At the DFT-PBEsol level, BaO [P63/mmc] (at 6 GPa) shows a lowest zone-center optical phonon frequency (negative if imaginary) of 61.11 1/cm.
At the DFT-r2SCAN level, c-Zr3N4 (+2% biaxial (001) strain at constant perpendicular cell length) (remark: without LO-TO splitting) shows a maximum zone-center phonon frequency (no LO-TO splitting) of 668 1/cm.
According to PET-OMAD-S (machine-learned potential), TaCuZn2 [P4/mmm] has an elastic constant C44 of 104.8 GPa, a VRH Poisson's ratio of 0.340, a longitudinal sound speed in the polycrystalline material of 4.346 km s⁻¹, a speed of sound (shear waves, polycrystal) of 2.138 km s⁻¹ and a Debye temperature from elastic constants of 297.3 K.
At the PET-OMAD-S (machine-learned potential) level, Zr2AlN (zirconium aluminum nitride) [R-3m] shows a ΔE_f of -1.2 eV/atom.